Formula, Space group, Case, Theory, Remark, Result
beta-silicon nitride, -, "Si-site P paired with Si-site Hf, defect charge -3, C1 point symmetry", PBEsol at r2SCAN's lattice, further local modes may be missing, mean distance from P to 2 N neighbours (for the defect's P) 1.844 Å
amorphous Al2O3 with 7.2 OH groups/nm², -, "Si atom (in a molecule with no bond to the surface; bonded to 3 C and Cl) of intact adsorbed SiMe3Cl, adsorbate coverage of 0.90 per nm²", PBEsol ΔSCF on r2SCAN+rVV10 geometries, "its lab check passed, but had no case like this; one small patch, and a learned potential made the glass; the surface is metastable, as it has a lower form; at best metastable, as a reacted form is lower", "core-level Si 2p3/2 binding energy (from the vacuum level of the adsorbate-free surface, calibrated to one measured line) 106.03 eV"
gaseous tris(diethylamido)gallium (Ga(NEt2)3), -, "N atom (bonded to 2 C and Ga; one of 3 alike), isolated molecule", r2SCAN ΔSCF on r2SCAN+rVV10 geometries, "its lab check passed, but lacked some of these elements", "core-level N 1s binding energy (from the vacuum level, calibrated to one measured line) 403.10 eV; core-level N 1s binding-energy shift (relative to N bonded to 3 H in gaseous NH3) -2.42 eV; initial-state part of the N 1s shift (relative to N bonded to 3 H in gaseous NH3) -0.11 eV; final-state (screening) part of the N 1s shift (relative to N bonded to 3 H in gaseous NH3) -2.31 eV"
"F-substituted hydroxylated β-Ga2O3(010) (11.6 OH/nm² replaced, out of 5.8 terminal and 5.8 bridging OH/nm²)", -, "reaction OH(surface) + HF(g) → F(surface) + H2O(g), simulation cell with a 1.37 nm² cross-section parallel to the surface", RPBE//r2SCAN+rVV10, "not checked against measurements; a rebuilt layer, which a real surface needn't reach", mean reaction energy (from zero up to this coverage) -0.20 eV; mean reaction energy (from 8.7 per nm² up to this coverage) 0.11 eV
amorphous InGaZnO4, -, "O atom (bonded to 2 In and 1 Ga; 3.57 Å from the defect) at an O vacancy (charge 0; the missing O was bonded to 2 In and 1 Ga; nearest metals Ga at 1.7 Å, In at 1.9 Å, In at 2.7 Å, In at 3.5 Å and In at 3.6 Å)", LAK on r2SCAN geometries, such values missed their lab check; a learned potential made the glass, quadrupole coupling C_Q of ¹⁷O 4.94 MHz
clean (0001) facet of Ru, -, "reaction RuO4 → RuO3* + O* at a full inhibitor layer of hexafluoroacetylacetone (enol) (bound by Hhfac → C5HO2F6* + ½ H2; 2.5 per nm²), less one molecule per cell,, 10 Pa gas pressure, 1.57 nm² cell", transition-state theory on rev-vdW-DF2//r2SCAN+rVV10, "not checked against measurements; from a constrained structure, not a true saddle; the inhibitors move aside, over an unknown barrier; with estimated vibrations", "log10 of the net rate per site in s⁻¹, ignoring competing reactions (150 °C) 4.2; log10 of the net rate per site in s⁻¹, ignoring competing reactions (250 °C) 3.9; log10 of the net rate per site in s⁻¹, ignoring competing reactions (350 °C) 3.5"
gas-phase dissociative electron attachment e⁻ + TiCpCl2 → TiCpCl⁻ + Cl, -, -, CCSD(T)//ωB97X-D3(BJ), not checked against measurements; a ground state's spin is unsure, thermochemical threshold energy at 0 K 4.01 eV
L12 zirconium trialuminide, "Pm-3m, #221", -, LAK, not checked against measurements, Fermi surface area summed over both spins 31.3 Å⁻²; mean Fermi velocity 9.38 ×10⁵ m/s; density of states at the Fermi level 0.397 states/(eV atom)
the gas-phase ion-pair formation e⁻ + Fe(OH)(Me-amd) → Fe(OH)⁺ + Me-amd⁻ + e⁻, -, "Me-amd: N,N'-dimethylacetamidinato", ωB97M-V//ωB97X-D3(BJ), not checked against measurements, thermochemical threshold energy at 0 K 9.93 eV
clean (110) facet of W, -, "reaction AlMe3 → AlMe2* + Me* (AlMe3 = trimethylaluminium) at a full inhibitor layer of aniline (bound by aniline → C6H6N* + ½ H2; 2.0 per nm²), less one molecule per cell,, 10 Pa gas pressure, 1.48 nm² cell", transition-state theory on r2SCAN+rVV10, not checked against measurements; with estimated vibrations, "log10 of the net rate per site in s⁻¹, ignoring competing reactions (150 °C) 4.5; log10 of the net rate per site in s⁻¹, ignoring competing reactions (250 °C) 4.4; log10 of the net rate per site in s⁻¹, ignoring competing reactions (350 °C) 4.1"
monoclinic (P21/c) ZrO2 with Ti on 12.5% of the cation sites, -, "clamped to the polar phase's (111) plane at -2% biaxial strain, in its own lowest orientation, one quasi-random Zr28Ti4O64 cell", r2SCAN+rVV10, the monoclinic phase is strongly distorted, effective coordination number of Ti 5.4; mean bond length of Ti 1.966 Å; effective coordination number of Zr 6.3; mean bond length of Zr 2.118 Å; effective coordination number of O 3.1; mean bond length of O 2.098 Å
gaseous MnI, -, -, PBE0-D3(BJ), -, Mn-I distance (centre to ligand) 2.593 Å; intrinsic atomic orbital charge on the central Mn 0.74 e; Bader charge on the central Mn 0.62 e
gaseous Pt(O2CH)2, -, name: bis(formato)platinum, ωB97X-D3(BJ), -, Hirshfeld charge on the Pt atom 0.41 e; Hirshfeld charge on each formato ligand -0.20 e
fragmentation of adsorbed SiHOH into OH and SiH adspecies on Si-terminated t-WSi2(112), -, -, r2SCAN+rVV10//rev-vdW-DF2, the same calculation in rev-vdW-DF2 missed its lab check, activation barrier from the adsorbed reactant 0.47 eV
reaction cyclo[C(CH2CH3)CH2CH2CHCH]* → EtCpH* + H* on Ni/Si-terminated NiSi(111), -, EtCpH: 1-ethylcyclopentadiene, rev-vdW-DF2, -, C-H distance in the transition state (breaking bond) 1.79 Å; magnitude of the transition state's imaginary frequency (rigid slab) 824 cm-1; net Bader charge on the adsorbate in the transition state -1.88 e; zero-point correction to the forward barrier -0.17 eV
rutile TiO2, P42/mnm, "Cu on Ti's site, charge 0, spin 3/2, about C1 symmetry, nucleus: Ti with 6 O at 1.81 to 2.14 Å, 3.06 Å from the atom with the most spin", PBEsol on HSE06 geometries, "a lower, rearranged state exists", net spin on the atom (in its Voronoi cell) -0.014 electrons
amorphous Al2O3 on the (001) surface of bixbyite In2O3, -, Al atom (bonded to 6 O at 1.78 to 2.26 Å; 5.7 Å into the amorphous Al2O3 from the interface) in a stack, r2SCAN ΔSCF on HSE06 geometries, atoms' shifts narrowly missed their lab check; one small model of the interface; the frozen core made Al's shifts 12% off in test molecules, core-level Al 2p binding-energy shift (relative to the mean line inside the amorphous Al2O3) -0.52 eV
gas-phase dissociative electron attachment e⁻ + ZrCl2(NMe2) → ZrCl(NMe2)⁻ + Cl, -, -, B2GP-PLYP-D3(BJ)//ωB97X-D3(BJ), not checked against measurements, thermochemical threshold energy at 0 K 4.65 eV
NHCHCHNH adsorbed on Al/Ni-terminated NiAl(110), -, -, detailed balance with unit sticking on r2SCAN+rVV10//rev-vdW-DF2, the same calculation in rev-vdW-DF2 missed its lab check on binding energies, log10 of the desorption rate constant in s⁻¹ (200 °C) -8.1; log10 of the desorption rate constant in s⁻¹ (300 °C) -3.4; log10 of the desorption rate constant in s⁻¹ (400 °C) -0.1
Al/Ta-substituted CaTiO3 in the perovskite structure (1 Ti-site Al and 1 Ti-site Ta per 8 f.u.), -, "most favorable arrangement found, cell and ions relaxed, space group P-1, referred to pseudo-cubic axes a ≤ b ≤ c", DFT-PBEsol, not checked against measurements, lattice constant a 3.799 Å; lattice constant b 3.805 Å; lattice constant c 3.808 Å; volume per formula unit 55.04 Å³; mean bond angle at the anions that join octahedra 154.4 degrees; largest deviation of a cell angle from 90° 0.9 degrees
"native copper oxide, modeled as Cu2O(100) with 5.6 bridging OH groups per nm², versus SiOCH, modeled as methylated amorphous SiO2 with 2.8 Si-CH3 and 1.4 OH groups per nm²", -, "initial uptake of tricarbonyl(trimethylenemethane)ruthenium after the inhibitor bis(dimethylamino)dimethylsilane (100 Pa; a layer with a one-molecule gap in each cell wherever it stays, which leaves SiOCH with none), precursor pressure at the surface 10 Pa", transition-state theory on HSE06-D3(BJ)//r2SCAN+rVV10 (no better than guessing on published processes), "r2SCAN+rVV10 missed its lab check on sticking probabilities; first steps on ideal surfaces, not a film's selectivity; one patch of a glass that a learned potential made; the limits are for a further step that takes 1 s or no time; the slab may have a lower form; this approach missed its lab check on selectivity; uptake on SiOCH may be too low; uptake on oxidised Cu is rough", lower limit of log10 of the uptake rate on oxidised Cu over that on SiOCH (150 °C) -4.3; lower limit of log10 of the uptake rate on oxidised Cu over that on SiOCH (250 °C) -5.6; lower limit of log10 of the uptake rate on oxidised Cu over that on SiOCH (350 °C) -5.4; upper limit of log10 of the uptake rate on oxidised Cu over that on SiOCH (150 °C) 1.6; upper limit of log10 of the uptake rate on oxidised Cu over that on SiOCH (250 °C) 2.8; upper limit of log10 of the uptake rate on oxidised Cu over that on SiOCH (350 °C) 4.5
α-quartz silica, -, "O-site N paired with Si-site B, charge -1, spin 1/2, about C1 symmetry, nucleus: O with 2 Si at 1.60 to 1.63 Å, 2.73 Å from the atom with the most spin, the higher in isotropic coupling's size of 2 such", DFT-HSE06, -, principal ¹⁷O hyperfine value (smallest in size) -0.16 MHz; principal ¹⁷O hyperfine value (middle in size) -0.31 MHz; principal ¹⁷O hyperfine value (largest in size) -15.5 MHz; core-polarization part of the isotropic ¹⁷O hyperfine coupling 3.88 MHz
S substituting for Ti at the coincidence interface of C54 TiSi2(001) with Ta-terminated WC-type TaN(0001), -, "solute coverage of one atom per 1.38 nm², surface unit cells matched 7:19, relative rotation 4.2°, -1.2% and -1.8% strain on TaN, a < b < c setting", DFT-r2SCAN, "not checked against measurements; an idealized interface, with no sites tried inside the TaN; the host has moments that may be an artifact; the conductor would break within itself first", free-surface segregation energy from a substitutional site in bulk TiSi2 (negative if bound) (solute on the TiSi2 fracture surface) -5.37 eV
gas-phase dissociative ionization e⁻ + TiCp2Me2 → TiCp2Me⁺ + CH3 + 2 e⁻, -, -, r2SCAN-D4//ωB97X-D3(BJ), not checked against measurements, thermochemical threshold energy at 0 K 7.85 eV
a-MoO3 with 4.1 OH/nm² (Mo native oxide model), -, "reaction H2 → H* + H*, 10 Pa gas pressure, 1.46 nm² cell", transition-state theory on rev-vdW-DF2//r2SCAN+rVV10, r2SCAN+rVV10 missed its lab check on barriers; one patch of a glass that a learned potential made; with estimated vibrations, log10 of the rate constant of the reaction from the adsorbed state in s⁻¹ (250 °C) -4.3
SiOC(CH3)(CHC(CH3)(O)) adsorbate on Rh(211), -, -, rev-vdW-DF2, -, net Bader charge on the adsorbate 0.30 e; work function change on adsorption (one adsorbate per 1.07 nm²) -0.39 eV; highest harmonic wavenumber of the adsorbate 3051 cm-1
fragmentation of the vapor-phase TaCl5(py) complex on electron capture into a TaCl5⁻ ion and a pyridine molecule, -, py: pyridine, B2GP-PLYP-D3(BJ)//ωB97X-D3(BJ), not checked against measurements, thermochemical threshold energy at 0 K -1.05 eV
gaseous SiH2FBr, -, name: bromofluorosilane, r2SCAN-D4//ωB97X-D3(BJ), this method's mean absolute error is over its lab check's limit, vertical ionization energy 10.95 eV
(CH3)3CN adlayer on the Mo(321) surface, -, 1.11 nm² of surface per periodic cell, r2SCAN+rVV10//rev-vdW-DF2, "not checked against measurements; a forced packing, past saturation", "mean formation energy per adsorbate (5.4 per nm², against CH4(g), NH3(g) and H2(g)) 2.43 eV"
"HfO2 (amorphous, bare surface)", -, surface O atom (bonded to 4 Hf; 2.2 Å below the surface's top heavy atom), r2SCAN ΔSCF on r2SCAN+rVV10 geometries, "its lab check passed, but had no case like this; one small patch, and a learned potential made the glass", "core-level O 1s binding energy (from the vacuum level, calibrated to one measured line) 536.06 eV; core-level O 1s binding-energy shift (relative to the substrate's own line) 0.45 eV; initial-state part of the O 1s shift (relative to the substrate's own line) 0.42 eV; final-state (screening) part of the O 1s shift (relative to the substrate's own line) 0.03 eV"
protolytic elimination of HF from AlF3 + HI to form AlF2I in the gas phase, -, -, transition-state theory with Eckart tunneling on PBE0-D3(BJ)//ωB97X-D3(BJ), "the same calculation in ωB97M-V missed its lab check on rates; overstated, as the saddle lies below the reactants", "log10 of the rate constant in cm³ molecule⁻¹ s⁻¹ (100 °C, high-pressure limit) -12.8; log10 of the rate constant in cm³ molecule⁻¹ s⁻¹ (200 °C, high-pressure limit) -12.0; log10 of the rate constant in cm³ molecule⁻¹ s⁻¹ (300 °C, high-pressure limit) -11.6; log10 of the rate constant in cm³ molecule⁻¹ s⁻¹ (400 °C, high-pressure limit) -11.5"
adsorbed SiH4 + adsorbed Cl → adsorbed SiH3 + adsorbed HCl on Ru/Si-terminated CsCl-type RuSi(110), -, -, RPBE//rev-vdW-DF2, not checked against measurements, reaction energy (each species adsorbed separately) 0.62 eV